Calculations on an O atom (of a hydroxyl; neighbours In at 2.19 Å (which has 5 O), In at 2.19 Å (6 O), In at 2.25 Å (5 O); H at 0.969 Å; 0.97 Å from the defect) at interstitial H (charge +1; as a hydroxyl; nearest metals In at 2.5 Å, In at 2.6 Å, In at 2.7 Å, Ga at 2.7 Å and Zn at 3.0 Å) in amorphous phase of In-Ga-Zn-O with 5:1:6 cation stoichiometry with r2SCAN with a full core hole (remark: such values missed their lab check; a learned potential made the glass) yield an O K-edge absorption onset shift relative to the same atom without the defect of 2.41 eV and a shift in the center of gravity of the O K-edge absorption relative to the same atom without the defect of 0.91 eV.
Calculations on an O atom (neighbours Ga at 1.81 Å (which has 4 O), Zn at 1.94 Å (3 O), In at 2.09 Å (5 O); 2.86 Å from the defect) at an O vacancy (charge 0; the missing O was bonded to 1 Ga and 3 Zn; nearest metals Zn at 1.6 Å, Ga at 1.7 Å, Zn at 2.3 Å, Zn at 2.5 Å and In at 3.2 Å) in amorphous In-Ga-Zn oxide (In:Ga:Zn = 3:2:1) (1 eV broadening, energy scale calibrated to ZnO's measured peak) with r2SCAN with a full core hole (remark: not checked against measurements; a learned potential made the glass) yield an O K-edge absorption cross section at the 1st of 3 peaks of 1.06 Mb, an O K-edge absorption cross section at the 2nd of 3 peaks of 0.87 Mb and an O K-edge XANES intensity at the top of peak 3 of 3 (as a cross section) of 0.44 Mb.
With r2SCAN-D4/SMD//B3LYP-D4 with no outer waters and a literature proton hydration energy, we obtain for the reaction [Ru(C₁₀H₁₃N₂O₈)(H₂O)](aq) ⇌ [Ru(C₁₀H₁₂N₂O₈)(H₂O)]⁻(aq) + H⁺(aq) (ligand, in any protonation state: ethylenediaminetetraacetate) (remark: the same calculation in ωB97M-V/SMD missed its lab check; the method's mean absolute error on like measurements is 4.0 log units) a negative base-10 logarithm of the acid dissociation constant at 25 °C of 1.5.
With r2SCAN molecular dynamics, we obtain for one impact of a neutral 15 eV Ar atom on Si0.5Ge0.5(100)-(2×1), with one Cl on each dimer atom (incident along the normal, aimed at a point 0.1 Å from the highest Si atom, on a line that passes 0.64 Å from Cl 1.9 Å above the top and 0.10 Å from Si at the top, slab at 0 K, depths below the host's highest atom, negative above it) (remark: one trajectory, not a mean) a ΔPE at 1.3 fs of -0.01 eV, a ΔPE at 8.9 fs of 0.06 eV, a ΔPE at 16.6 fs of 0.92 eV, a ΔPE at 25 fs of 5.29 eV, a ΔPE at 29.2 fs of 7.25 eV and a ΔPE at 40.7 fs of 3.31 eV.